DFT results

DFT-HSE06 predicts that interstitial Ti in 2H-MoS2 [P63/mmc] (remark: this charge state isn't settled) has a r_min(Ti–S), charge state q = +3 of 2.44 Å, a r_min(Ti–S), charge state q = +2 of 2.48 Å, a r_min(Ti–S), charge state q = 0 of 2.46 Å and a r_min(Ti–S), charge state q = -2 of 2.46 Å.